First-principles data

We ran HSEsol on Pb3WO6 (space group C2/m) and found that its computed band gap is 2.53 eV.
When ordered NbAs0.5P0.5 (space group R3m) is calculated with HSE12s, the computed band gap is 0.00 eV.
We ran PBE0 on In2AlGaS4 (space group P1) and found that its computed band gap is 1.86 eV.
We ran hybrid DFT (HSE06) on Zn4SSe2Te (space group Amm2) and found that its computed band gap is 1.67 eV.
We ran hybrid DFT (HSE06) on Rb4I3BrF4 (space group Amm2) and found that its computed band gap is 2.76 eV.
We ran hybrid DFT (HSE06) on YSc5AlN7 (space group R3m) (-1% axial strain in the [1-100] direction) and found that its computed band gap is 0.98 eV.
When Ti2TaMo3 (space group Cmmm) is calculated with r²SCAN+SOC, the computed band gap is 0.00 eV.
We ran hybrid DFT (HSE06) on Sc2TiInO (space group P4/mmm) (fixed Sc2TiAlO cell) and found that its computed band gap is 0.00 eV.